Compound & Space group & Theory & Electronic density of states at the Fermi level N(E$_F$) [per eV per atom] \\
\hline
Cu-Ag-Al compound CuAgAl$_2$ & Cmcm, #63 & DFT-r2SCAN & 0.27 \\
lanthanum vanadium silicide (La$_2$V$_3$Si$_4$) & P2$_1$/c, #14 & DFT-r2SCAN & 0.41 \\
BaSr2Zn6 & P6/mmm & DFT-r2SCAN & 0.74 \\
barium hafnium copper arsenide (BaHf$_2$CuAs$_4$) & Cmcm, #63 & DFT-r2SCAN & 0.31 \\
lanthanum platinum sulfide (La$_2$PtS) & R$\bar{3}$m, #166 & r2SCAN+rVV10 & 0.58 \\
ZrCuSiP & P4/nmm, #129 & DFT-r2SCAN & 0.14 \\
Zr-Fe-Cu compound Zr$_2$FeCu & P4/mmm, #123 & DFT-r2SCAN & 0.82 \\
Ti-Co-Sn compound Ti$_4$Co$_7$Sn$_6$ & R$\bar{3}$m, #166 & DFT-r2SCAN & 0.44 \\
dysprosium rhodium germanide (Dy$_4$Rh$_7$Ge$_6$) & Im$\bar{3}$m, #229 & DFT-r2SCAN & 0.52 \\
Mg-Rh-Au compound Mg$_5$RhAu$_2$ & Pbam, #55 & DFT-r2SCAN & 0.28 \\
Sc-Cu-Al compound Sc$_2$Cu$_2$Al & P4/mbm, #127 & DFT-r2SCAN & 0.73 \\
calcium iridium gallium germanide (Ca$_3$IrGa$_3$Ge$_2$) & P$\bar{6}$2m, #189 & DFT-r2SCAN & 0.64 \\
Mg-Pt-In compound Mg$_3$PtIn$_3$ & P6$_3$/mmc, #194 & DFT-r2SCAN & 0.31 \\
UPa2Cs2Se6 & C2/m & r2SCAN+rVV10 & 0.27 \\
BaAu3As & I4mm & DFT-r2SCAN & 0.32 \\
dysprosium iron silicide (Dy$_2$Fe$_3$Si$_5$) & P4/mnc, #128 & DFT-r2SCAN & 0.28 \\